formula & system & functional & net spin magnetization summed over all C sites [electrons] & net spin magnetization summed over all S sites [electrons] & net spin magnetization summed over all Si sites [electrons] \\
\hline
4H-SiC & S replacing Si, 4H polytype, quasi-cubic silicon site, -1 charge state, spin-1/2, approximately Cs symmetry & PBEsol on HSE06 geometries & 0.60 & 0.15 & 0.25 \\